First-principles data

reaction Rh(cod)(Cp)* → Rh(Cp)* + cod* on Rh(211), cod: 1,5-cyclooctadiene; optB88-vdW//rev-vdW-DF2 (remark: this method puts whole depositions too far uphill); energy of reaction with all species adsorbed separately: -1.61 eV
the reaction Al(CH3)Cl2* → AlCl2* + CH3* on W(110); optB88-vdW//rev-vdW-DF2 (remark: this method puts whole depositions too far uphill; a pose with a barely broken bond is lower); energy of reaction with all species adsorbed separately: 0.03 eV
dissociation of adsorbed RuO2 into adsorbed RuO and adsorbed O on the Ru/Si-terminated (110) surface of CsCl-type RuSi; rev-vdW-DF2 (remark: this method puts whole depositions too far uphill; the surface itself rearranges); energy of reaction with all species adsorbed separately: 0.57 eV
Langmuir–Hinshelwood reaction between Mo(NH)I* and H* giving Mo(NH)* and HI* on Mo/N-terminated beta-Mo2N(001); r2SCAN+rVV10//rev-vdW-DF2 (remark: this method puts whole depositions too far uphill; the program warned about an electronic state); energy of reaction with all species adsorbed separately: 2.86 eV
a-HfO2 (6.7 OH/nm²), reaction O-H* + Hf(NMe2)4 → O-Hf(NMe2)3* + HNMe2 (Hf(NMe2)4 = tetrakis(dimethylamido)hafnium) at a full inhibitor layer of butylamine (bound by BuNH2 + OH* → C4H10N* + H2O; 4.2 per nm²), less one molecule per cell,, in-plane cell area 1.19 nm²; r2SCAN+rVV10 (remark: not checked against measurements; one patch of a glass that a learned potential made; the separated products may be too high); reaction energy between isolated reactants and isolated products: -1.01 eV
amorphous Si3N4 with 4.3 NH2 and 4.3 NH per nm², reaction Si(nBu)(OH)3 → C4H11O3Si* + H* (by O-H scission, opening one of the surface's Si-N bonds; Si(nBu)(OH)3 = butyltrihydroxysilane), 1.16 nm² cell; rev-vdW-DF2//r2SCAN+rVV10 (remark: not checked against measurements; its edge-sharing tetrahedra may be unusually reactive; one patch of a glass that a learned potential made; the slab has a lower form); energy of the adsorbed products relative to the separated reactants, with surface annealing: -1.93 eV
the reaction Al(CH3CH(CH2)CH3)3Cl* + Ti(CH3)Cl2* → Al(CH3CH(CH2)CH3)2Cl* + Ti(CH3CH(CH2)CH3)(CH3)Cl2* on Al-terminated Al3Ti(110); rev-vdW-DF2 (remark: this method puts whole depositions too far uphill); energy of reaction with all species adsorbed separately: -0.60 eV
elementary step CH3C(CH)OH* → CH3C(CH)O* + H* at the Al/Rh-terminated (110) surface of RhAl; rev-vdW-DF2 (remark: not checked against measurements); energy of reaction with all species adsorbed separately: -0.63 eV